compound & symmetry & system & theory & remark & lowest diagonal component of the elastic dipole tensor in its principal axes, for charge state -2 and a Fermi level at the valence band edge (positive if it swells the crystal) [eV] & elastic dipole tensor, middle principal component, q = -2, E_F at VBM, positive if the defect expands the lattice [eV] & most positive principal value of the elastic dipole tensor for charge state -2, Fermi level pinned at the VBM (positive for an expansive defect) [eV] \\
\hline
theta-Al₂O₃ & #12 & C_O-V_O, at the global minimum of its migration energy profile & DD-r²SCAN & a rival form or path lies close; not checked against measurements & 7.2 & 9.8 & 16.3 \\